{"compound": "Zr3Ag2Ga4", "space_group": "C2/m", "method": "r2SCAN meta-GGA", "absorption cross section per unit volume of a small sphere in water from 400 to 700 nm [μm²/μm³]": 13, "absorption cross section per unit volume of a small sphere in water from 700 to 1350 nm [μm²/μm³]": 4.8}
{"compound": "orthorhombic Mg8PdSn2", "space_group": "Immm, orthorhombic", "method": "r2SCAN meta-GGA", "absorption cross section per unit volume of a small sphere in water from 400 to 700 nm [μm²/μm³]": 9.1, "absorption cross section per unit volume of a small sphere in water from 700 to 1350 nm [μm²/μm³]": 3.4}